Calculated properties

Compound  Case  Functional  Remark  Vertical position of the middle anion relative to the mean of the two metal heights (positive up) at s = 0.35 Å [angstrom]  Vertical position of the middle anion relative to the mean of the two metal heights (positive up) at s = 0.69 Å [angstrom]  Vertical position of the middle anion relative to the mean of the two metal heights (positive up) at s = 1.05 Å [angstrom]  Vertical position of the middle anion relative to the mean of the two metal heights (positive up) at s = 1.4 Å [angstrom]  Vertical position of the middle anion relative to the mean of the two metal heights (positive up) at s = 1.75 Å [angstrom]  Vertical position of the middle anion relative to the mean of the two metal heights (positive up) at s = 2.12 Å [angstrom]
1L Al$_2$SSe$_2$ (α-In$_2$Se$_3$ prototype, bottom→top S-Al-Se-Al-Se)  reaction coordinate s = path length over all atoms, coherent switching at fixed lattice starting with the fourfold metal below and sixfold above, polar form: fourfold metal below  r2SCAN+rVV10  not checked against measurements  0.34  0.31  0.27  0.21  0.14  0.06